[r²SCAN] rhombohedral InAl3Cd2O8 in R-3m: hole eff. mass (directional harmonic avg.) = 1.763 m_e, highest zone-center phonon frequency of the computed cell = 724.0 1/cm, mixing energy relative to CdAl2O4 and CdIn2O4 in the Fd-3m structure = 19.00 meV per atom
[rev-vdW-DF2] monoclinic AlTlPAs in Cc (remark: doubtful: the gap is so narrow that the bands may be inverted): hole eff. mass (directional harmonic avg.) = 0.054 m_e
[GGA-PBEsol] trigonal AgYS2 in P-3m1: hole eff. mass (directional harmonic avg.) = 0.373 m_e, arithmetic mean of the Voigt and Reuss shear moduli = 15.85 GPa, Hill-averaged Young's modulus = 44.40 GPa, C11 = 122.7 GPa, C12 = 51.16 GPa
[LDA] orthorhombic Ga4S4TeSe in Imm2 (remark: doubtful): hole eff. mass (directional harmonic avg.) = 0.534 m_e